First-principles data

[HSE06] N substituting for O near the a-Al2O3/a-InGaZn4O7 interface, site in the amorphous Al2O3 film, 0.3 Å off interface 1, bonds to 1 aluminum, 1 gallium and 2 zinc (remark: one site in one model; this method missed its lab check): isotropic N-14 hyperfine coupling constant of the atom with the largest spin density, charge state 0 = 22.5 MHz
[HSE06-D3(BJ)//r2SCAN+rVV10 with a CCSD(T) cluster correction] β-Si3N4(0001) surface with 6.0 NH2/nm² and 6.0 NH/nm², reaction N-H* + Si3H8 → N-SiH2(SiH3)* + SiH4 (first ligand exchange), simulation cell of area 1.50 nm² (remark: r2SCAN+rVV10 missed its lab check on barriers; a higher saddle may lie on the way; the saddle covers only part of the step): intrinsic activation energy (adsorbed state to transition state) = 1.30 eV, barrier height measured from the separated reactants = 0.73 eV, activation barrier for the reverse reaction, starting from the adsorbed products = 1.84 eV, largest energy rise from any state to any later state along the reaction coordinate, including product desorption = 1.30 eV
[HSE06] sapphire (Al2O3), Hf(Al)–Ca(Al) pair, charge +2, spin 1, about C1 symmetry, nucleus: O with 3 Al at 1.86 to 1.93 Å and 1 Ca at 2.14 Å, 2.14 Å from the atom with the most spin: ¹⁷O principal hyperfine coupling constant (smallest in magnitude) = 0.07 MHz, oxygen-17 hyperfine interaction tensor eigenvalue with the middle absolute value = 0.27 MHz, ¹⁷O HFC principal value A_ii (greatest in magnitude) = -98.9 MHz, core-polarisation term of the isotropic ¹⁷O HFCC = 27.5 MHz
[r2SCAN+rVV10//rev-vdW-DF2] AlHCl on the θ-CuAl2(101) surface terminated by Al and Cu (remark: the same calculation in rev-vdW-DF2 missed its lab check): formation energy relative to Al(s) and HCl(g) = -1.71 eV
[rev-vdW-DF2] subsurface interstitial F under the Si-terminated C49-TiSi2(021) surface, axes a < c < b, 1.2 F atoms/nm², most stable site 2.37 to 4.73 Å deep (remark: the real surface would probably be partly covered by its own adatoms; metastable, as a structure with a displaced host atom lies lower): lowest of the three F normal-mode frequencies in a rigid host = 220 cm⁻¹, frequency ν of the second stiffest of the three localized F modes with the host held fixed = 307 cm⁻¹, highest of the three vibrational frequencies of F (host atoms fixed) = 537 cm⁻¹
[BEEF-vdW on rev-vdW-DF2 geometries] bare MgO(100), ordered monolayer of the carboxylic acid C7H6O2 (R-COOH → RCOO* + H*, R = phenyl, H* on a surface anion) (remark: this kind of calculation missed its lab check): most stable coverage by energy per molecule (among 3.25, 3.79 and 4.55) = 3.79 molecules/nm²
[optB88-vdW on rev-vdW-DF2 geometries] bare ZrN(100), ordered monolayer of the amine C4H11N (R-NH2 → RNH2*, R = butyl), 4.77 molecules per nm², 1 per cell (remark: this kind of calculation missed its lab check; such changes were mostly too negative; noisy by about 0.05 eV; its size may be too small, as electrons can leak through the layer): overlayer-induced change in work function ΔW = -1.04 eV
[r2SCAN+rVV10] CuInP2S6-type monolayer of CuGaP2Se6 in its polar form, the polar form is taken with its dipole pointing up, doped by two symmetric gates, carriers at 300 K, atoms held fixed (remark: not checked against measurements; rough if the carriers fill a light pocket): Fermi level position with respect to the VBM for 10×10¹³ holes/cm² = -92 meV, Fermi level position with respect to the VBM for 3×10¹³ holes/cm² = -23 meV, Fermi level position with respect to the VBM for 1×10¹³ holes/cm² = 12 meV, μ − E_CBM at an areal electron density of 1×10¹³ cm⁻² = 121 meV, μ − E_CBM at an areal electron density of 3×10¹³ cm⁻² = 303 meV
[r2SCAN] zinc impurity at the CSL Σ3 (112)[1-10] symmetric tilt boundary in face-centred cubic rhodium, most compressed Rh substitutional site, solute coverage 1/0.71 nm⁻² (remark: this method missed its lab check): energy of the segregated solute minus that of the solute on a substitutional site in bulk Rh = 0.04 eV
[PBEsol] bare Ir(111) surface, band of the symmetric C-H stretch of CH3 bonded to Al (one mode per cell) at the reacting site before the step Cl* + AlMe2* → AlMe2Cl (earlier: AlMe2Cl monomer dissociates at its bond to Cl), simulation cell of 1.0 nm²: average length of the stretching bonds = 1.103 Å
[r2SCAN+rVV10] polar orthorhombic (Pca21) Hf0.5Zr0.5O2 with Sr on 6.25% of the cation sites and Ta on 12.5% of the cation sites, stress-free, one Hf13Zr13Ta4Sr2O64 SQS, homogeneous ferroelectric reversal along the tetragonal-mediated path: mean anion displacement relative to the cations = 0.545 Å, Z* of an anion averaged over its travel = -1.96 e
[r2SCAN on HSE06 geometries] cubic Y2O3, Ti(Y) defect, charge +2, spin 1/2, on the Y site with 6 O at a mean 2.28 Å, about C1 symmetry, nucleus: O with 4 Y at 2.21 to 2.38 Å, 2.75 Å from the atom with the most spin: Voronoi atomic spin population ρ = 0.111 electrons
[r2SCAN] amorphous multicomponent oxide with In, Ga and Zn cations in a mole ratio of 2:1:2, O atom (bonded to 1 In, 1 Ga and 2 Zn; 3.52 Å from the defect) at interstitial H (charge -1; as a hydroxyl; nearest metals Zn at 2.6 Å, Zn at 2.7 Å, In at 2.7 Å, Ga at 3.0 Å and Zn at 3.2 Å) (remark: not checked against measurements; a learned potential made the glass; it may ionize in a larger cell; metals trap two of the electrons, and in HSE06 such forms are almost never as stable as charge +1; includes a lasting rearrangement of the glass; without the cell's charged background, about 0.2 eV higher per unit of positive charge; with the core hole its sign may differ): O 1s XPS binding energy shift (initial-state approximation) referenced to the mean of all O sites in the defect-free film = 0.40 eV, O 1s binding energy shift without final-state effects, relative to the same atom in the absence of the defect = -0.09 eV
[r2SCAN+rVV10] Pca2₁ Hf0.5Zr0.5O2 with 12.5% Ce on the cation sites, (001) film with ε_xx = ε_yy = -2% in the film plane, one Hf14Zr14Ce4O64 SQS supercell, homogeneous reversal via space group Pbcm, O atoms traversing the cation planes: volume per cation at the transition state = 33.29 Å^3, theoretical E_gap (at the transition state) = 2.28 eV
[harmonic transition-state theory on r2SCAN+rVV10//rev-vdW-DF2] NiSi(010) surface step CH3CN(ad) → CH2CN(ad) + H(ad) (Ni/Si-terminated, cell edges b < a < c) (remark: the same calculation in rev-vdW-DF2 missed its lab check on barriers): log10 k_fwd (s⁻¹) at 200 °C = 0.8, log10 k_fwd (s⁻¹) at 300 °C = 2.7, log10 k_fwd (s⁻¹) at 400 °C = 4.1, log10 k_b (s⁻¹ per site, unit coverages) at 300 °C = 3.2, log10 of the reaction probability per gas-surface collision at 300 °C = 0.0
[r2SCAN] MgZnO2 (Pmc21) with Mo on 12.5% of the Zn sites (2.6×10²¹ cm⁻³), ordered alloy, periodic array of neutral dopants, at the undoped r2SCAN lattice, site symmetry m, no spin-orbit coupling (remark: not checked against measurements; the host is distorted throughout the cell; another form is close in energy, and other methods may prefer it; the valence band edge is ill-defined): theoretical average energy above E_v of the dopant-induced gap band in the minority-spin channel = 1.73 eV, theoretical onset of the impurity band in the gap (minority spin, VBM set to zero) = 1.21 eV, theoretical energy above E_v of the top of the minority-spin impurity band in the band gap = 1.92 eV, minority-spin in-gap impurity band filling = 100 %, Mo contribution to the minority-spin impurity band in the band gap = 3 %, in-gap IB weight on the NN atoms of Mo (minority spin, ↓) = 2 %